Computed values

rhenium (Re) in P6_3/mmc, vacancy-mediated Ru diffusion, replacing rhenium, with a rhenium-site vacancy as its partner / RPBE on r2SCAN geometries (remark: not checked against measurements) / 3D migration barrier 1.79 eV / highest transition-state energy among the impurity hops, referenced to the ground-state impurity–vacancy complex 1.79 eV / binding energy of the solute–vacancy pair (positive values mean binding) 0.03 eV
fluorite-type CoSi2 in Fm-3m, Pt migration by the vacancy mechanism, path: the lowest for long-range travel, on Co's site, paired with a vacancy of Co / RPBE (remark: not checked against measurements) / migration barrier 2.59 eV
HfN in Fm-3m, Mo migration by the interstitial mechanism / PBEsol on r2SCAN geometries (remark: not checked against measurements) / 3D migration barrier 1.53 eV / solution energy at the highest saddle point, relative to bulk Mo 12.22 eV
WN in Pm-3m, Si migration by the interstitial mechanism / PBEsol on r2SCAN geometries (remark: not checked against measurements; a structure wasn't relaxed in its final electronic state) / 3D migration barrier 6.93 eV / solution energy at the highest saddle point, relative to bulk Si 6.23 eV
W in Im-3m, Mg migration by the vacancy mechanism, path: the lowest for long-range travel, on W's site, paired with a vacancy of W / DFT-PBEsol / migration barrier 1.77 eV
tungsten silicide (WSi2) in I4/mmm, Al interstitial migration / DFT-r2SCAN (remark: not checked against measurements) / migration barrier within the (001) plane 1.00 eV / upper limit on the migration energy for diffusion in all three dimensions 3.67 eV
niobium(IV) carbide (NbC) in Fm-3m, vacancy-mediated Mo diffusion, replacing niobium, with a niobium-site vacancy as its partner / RPBE on r2SCAN geometries (remark: not checked against measurements; the ideal crystal is unstable in this method; activation energies built on it missed their lab check) / 3D migration barrier 4.43 eV / highest transition-state energy among the impurity hops, referenced to the ground-state impurity–vacancy complex 4.18 eV
zirconium orthosilicate (ZrSiO4) in I4_1/amd, P interstitial migration, path: the lowest for long-range travel along one line, charge -1 / DFT-HSE06 (remark: not checked against measurements) / migration barrier 0.86 eV
diffusion of the Ru self-interstitial along the Σ9 (221)[1-10] symmetric tilt grain boundary in CsCl-type RuAl / DFT-PBEsol (remark: not checked against measurements) / E_m along [1-10] 0.39 eV
diffusion of the Ge interstitial or interstitialcy along the Σ7 (321)[-111] symmetric tilt grain boundary in diamond-cubic Si, defect charge 0 / DD-PBE0 (remark: not checked against measurements) / E_m along [-111] 1.82 eV / E_m along [1-45] 1.82 eV / lowest-direction migration energy relative to bulk 1.27 eV / migration barrier in the easiest direction minus the bulk's, plus the segregation energy -1.20 eV
wurtzite GaN in P63mc, S migration by the vacancy mechanism, path: the lowest for long-range travel within one plane, on N's site, paired with a vacancy of N, charge +2 / DFT-PBEsol (remark: the pair may not be bound; not checked against measurements) / migration barrier 3.82 eV
wurtzite aluminium nitride in P6_3mc, Al-vacancy-assisted migration of Al-site Ga, path: the lowest for long-range travel within one plane, charge -3 / DFT-HSE06 (remark: not checked against measurements) / migration barrier 2.21 eV
diffusion of the Co self-interstitial along the coincidence interface of B20 CoSi(001) with two sheets of graphene, supercell with 4:15 surface unit cells, rotation angle 15°, in-plane strains in graphene of 0.8% and -3% / RPBE+D4 (remark: the same calculation in r2SCAN missed its lab check; an idealized interface; its dispersion energy is unsure; not relaxed in its magnetic state; the interface was relaxed in a higher electronic state) / E_m along [100] 1.64 eV
TaSi2 in P6222, Si migration by the vacancy mechanism, self-diffusion / DFT-r2SCAN (remark: not checked against measurements; activation energies built on it missed their lab check) / migration barrier within the (001) plane 0.68 eV / upper limit on the migration energy for diffusion in all three dimensions 0.91 eV
Ir(331) surface vacancy (fcc), bigger slab supercell, 180 atomic sites, without reconstruction / DFT-PBEsol (remark: the same calculation in r2SCAN missed its lab check on pure metals' adatoms) / migration barrier parallel to [-110] 2.01 eV / diffusion barrier E_m perpendicular to [-110] 2.30 eV
nickel monosilicide (NiSi) in Pnma, Na interstitial migration, c > a > b / RPBE on r2SCAN geometries (remark: not checked against measurements) / E_m along [010] 1.79 eV / 3D migration barrier 1.84 eV / solution energy at the highest saddle point, relative to bulk Na 5.71 eV / relative energy of the true interstitial configuration, referenced to the most stable configuration with the atom on a host site 0.52 eV / interstitial migration energy E_m along a path that never takes a substitutional site 1.51 eV
AlTi2C in P6_3/mmc, Mo interstitial migration / HSE06 on r2SCAN geometries (remark: not checked against measurements; a hybrid on so coarse a k-mesh is unreliable in a metal) / migration barrier within the (001) plane 0.82 eV
TaC in Fm-3m, Ag migration by the vacancy mechanism, on Ta's site, paired with a vacancy of Ta / PBEsol on r2SCAN geometries (remark: not checked against measurements; activation energies built on it missed their lab check) / 3D migration barrier 4.55 eV / highest transition-state energy among the impurity hops, referenced to the ground-state impurity–vacancy complex 0.68 eV
Nb in Im-3m, W migration by the vacancy mechanism, path: the lowest for long-range travel, on Nb's site, paired with a vacancy of Nb / DFT-PBEsol (remark: an unconfirmed saddle) / migration barrier 1.30 eV
Al3Li in Pm-3m, Al on Li's site paired with one Li vacancy / DFT-PBEsol (remark: the same calculation in r2SCAN missed its lab check on diffusion in compounds) / migration barrier 1.15 eV / sum of defect formation energy and migration barrier, stoichiometric crystal at 300 °C 2.05 eV / migration barrier E_m (reference: lowest metastable intermediate on the minimum-energy path) 0.76 eV
Al3Zr4 in P6/mmm, V_Al / DFT-r2SCAN (remark: this method missed its lab check on diffusion in compounds) / E_m in the basal plane 1.19 eV / basal-plane diffusion activation energy Q, E_f + E_m, stoichiometric composition at 300 °C 3.30 eV
bixbyite In2O3 in Ia-3, B migration by the interstitial mechanism, path: the lowest for long-range travel, charge +3 / DFT-HSE06 (remark: not checked against measurements) / migration barrier 1.89 eV
alpha-quartz silicon dioxide, S interstitial migration, path: the lowest for long-range travel along one line, charge -2 / DFT-HSE06 (remark: not checked against measurements) / migration barrier 0.46 eV
hcp Ru in P63/mmc, Pt migration by the vacancy mechanism, path: the lowest for long-range travel within one plane, on Ru's site, paired with a vacancy of Ru / DFT-PBEsol / migration barrier 2.55 eV